DFT results

According to DFT-PBEsol, ordered Ta0.5Nb0.5Co2 (F-43m) ((1,1) superlattice) has a V/N of 12 Å3/atom.